## (1̄11) surface of HfF₄, reaction Hf* + 4 F* + 2 HCl(g) → Hf vacancy + HfF2Cl2(g) + 2 HF(g) at a top Hf atom (originally bonded to 6 F), simulation cell with a 1.78 nm² cross-section parallel to the surface
ωB97M-V//r2SCAN+rVV10 results
remark: r2SCAN+rVV10 missed its lab check on which materials etch
overall energy of reaction per atom etched: 3.31 eV